reaction C2H2* → 2 CH* on Al-terminated θ-CuAl2(001) precovered with 5.5 N per nm², supercell area of 1.46 nm² | harmonic transition-state theory on optB88-vdW//rev-vdW-DF2 (remark: the same calculation in rev-vdW-DF2 missed its lab check on clean surfaces' barriers; the surface itself rearranges; the barrier may be too high, as the path starts above the reactants' lowest state; the layer rearranges into a higher form than its reference, and a lower one may exist) | log10 of the reverse rate constant in s⁻¹ at 300 °C, per site at unit coverages -9.8
the reaction Si3H8* → SiH3SiH2SiH2* + H* on Si-terminated PtSi(011) (axes b < a < c) precovered with 5.1 F per nm², 1.58 nm² cell | harmonic transition-state theory on optB88-vdW//rev-vdW-DF2 (remark: the same calculation in rev-vdW-DF2 missed its lab check on clean surfaces' barriers) | log10 of the reverse rate constant in s⁻¹ at 300 °C, per site at unit coverages 9.4
cleavage of SiH2Cl2* into SiH2Cl* and Cl* on the (100) face of Co/Si-terminated CoSi predosed with 0.6 iPr-dad per square nanometre, 1.56 nm² cell, iPr-dad: 1,4-diisopropyl-1,4-diazabutadiene | harmonic transition-state theory on r2SCAN+rVV10//rev-vdW-DF2 (remark: the same calculation in rev-vdW-DF2 missed its lab check on clean surfaces' barriers; the energy of spin polarization is rev-vdW-DF2's; the barrier may be far too high, as the path may not begin at the reactant's lowest pose; the slab's lower magnetic state isn't used) | log10 of the reverse rate constant in s⁻¹ at 300 °C, per site at unit coverages 5.0
reaction BH3* + F* → BH2* + HF* on Ir(211) precovered with 12.8 F per nm², supercell area of 1.09 nm² | harmonic transition-state theory on r2SCAN+rVV10//rev-vdW-DF2 (remark: the same calculation in rev-vdW-DF2 missed its lab check on clean surfaces' barriers; a bond is so stretched that an adsorbate may be little more than its pieces; the layer rearranges into a higher form than its reference, and a lower one may exist; an adsorbed state may be short-lived) | log10 of the reverse rate constant in s⁻¹ at 300 °C, per site at unit coverages -2.2
the reaction Si2H6* → 2 SiH3* on Ni-terminated δ-Ni2Si(100) (axes b < a < c) precovered with 5.7 Cl per nm², 1.05 nm² cell | harmonic transition-state theory on optB88-vdW//rev-vdW-DF2 (remark: the same calculation in rev-vdW-DF2 missed its lab check on clean surfaces' barriers; a lower path, on which other bonds change too, may exist) | log10 of the reverse rate constant in s⁻¹ at 300 °C, per site at unit coverages -6.7 | log₁₀ of the reaction probability per gas-surface collision at 300 °C, without blocking by the layer -2.4
the reaction AlH(CH3)2* → AlH(CH3)* + CH3* on Al-terminated RuAl(100) precovered with 13.0 F per nm², 1.07 nm² cell | harmonic transition-state theory on RPBE//rev-vdW-DF2 (remark: a bond is so stretched that an adsorbate may be little more than its pieces; the layer rearranges into a higher form than its reference, and a lower one may exist; the surface itself rearranges; the barrier may be too high, as the path starts above the reactants' lowest state; the saddle has no imaginary mode on a rigid slab; the saddle is mainly another motion than the bond's breaking) | log10 of the reverse rate constant in s⁻¹ at 300 °C, per site at unit coverages -14.5
step SiFCH3* → CH3* + SiF* on the (131) surface of C54-TiSi2 (a < b < c) with Si/Ti termination | harmonic transition-state theory on RPBE//rev-vdW-DF2 (remark: a reactant or product has no intact minimum) | log10 of the reverse rate constant in s⁻¹ at 300 °C, per site at unit coverages 8.5
the reaction Zn(C2H5)(acac)* → Zn(acac)* + C2H5* on Co(0001), acac: acetylacetonate | harmonic transition-state theory on RPBE//rev-vdW-DF2 | log10 of the reverse rate constant in s⁻¹ at 300 °C, per site at unit coverages 4.4 | log10 of the reactive uptake coefficient per gas-surface collision at T = 300 °C -12.2
the reaction CH3Br* → CH3* + Br* on Hf/N-terminated HfN(100) | harmonic transition-state theory on RPBE//rev-vdW-DF2 (remark: no saddle, as the path falls straight to the products; a reactant or product has no intact minimum) | log10 of the reverse rate constant in s⁻¹ at 300 °C, per site at unit coverages -12.0
formation of Mo(NH)F3* and HF* from Mo(NH)F4* and H* on the (001) facet of β-Mo2N terminated by both molybdenum and nitrogen | harmonic transition-state theory on RPBE//rev-vdW-DF2 (remark: a lower minimum than the products' lies just after the saddle; only an estimate, as no saddle converged) | log10 of the reverse rate constant in s⁻¹ at 300 °C, per site at unit coverages 5.2
the reaction Al(CH3)2* + RuCl2(CO)3* → Al(CH3)2Cl* + RuCl(CO)3* on Ru(0001) | harmonic transition-state theory on r2SCAN+rVV10//rev-vdW-DF2 (remark: the same calculation in rev-vdW-DF2 missed its lab check on barriers; a ligand is bound by another atom than usual; only an estimate, as no saddle converged) | log10 of the reverse rate constant in s⁻¹ at 300 °C, per site at unit coverages 7.5
the reaction Ni(Cp)* + O* → Ni(cyclo[CCHCHCHCH])* + OH* on Ni(111) | harmonic transition-state theory on RPBE//rev-vdW-DF2 (remark: an adsorbate's ring lies on the surface, and has nearly left its metal) | log10 of the reverse rate constant in s⁻¹ at 300 °C, per site at unit coverages 7.3
RhCl(PF3)* dissociation to Rh(PF3)* + Cl* at the (100) surface of rhodium | harmonic transition-state theory on r2SCAN+rVV10//rev-vdW-DF2 (remark: the same calculation in rev-vdW-DF2 missed its lab check on barriers; a ligand is bound by another atom than usual) | log10 of the reverse rate constant in s⁻¹ at 300 °C, per site at unit coverages 8.2
the reaction HI* → H* + I* on Si-terminated MnP-type RhSi(011) (axes b < a < c) precovered with 8.8 I per nm², 1.58 nm² cell | harmonic transition-state theory on optB88-vdW//rev-vdW-DF2 (remark: the same calculation in rev-vdW-DF2 missed its lab check on clean surfaces' barriers; the layer rearranges into a higher form than its reference, and a lower one may exist; the barrier may be too high, as the path starts above the reactants' lowest state; the barrier may be too low, as DFT didn't follow the whole path) | log10 of the reverse rate constant in s⁻¹ at 300 °C, per site at unit coverages 5.6
reaction Al(C2H5)3Cl* + TiCpCl2* → Ti(C2H5)CpCl2* + Al(C2H5)2Cl* on Al-terminated Al3Ti(110) | harmonic transition-state theory on RPBE//rev-vdW-DF2 (remark: a bond is so stretched that an adsorbate may be little more than its pieces; only an estimate, as no saddle converged) | log10 of the reverse rate constant in s⁻¹ at 300 °C, per site at unit coverages 4.4
Al–Cl scission in adsorbed Al(CH3CH(CH2)CH3)3Cl yielding surface-bound Al(CH3CH(CH2)CH3)3 and Cl fragments on Al/Ir-terminated IrAl(110) | harmonic transition-state theory on RPBE//rev-vdW-DF2 (remark: the saddle has no imaginary mode on a rigid slab; the barrier may be too low, as DFT didn't follow the whole path) | log10 of the reverse rate constant in s⁻¹ at 300 °C, per site at unit coverages 9.5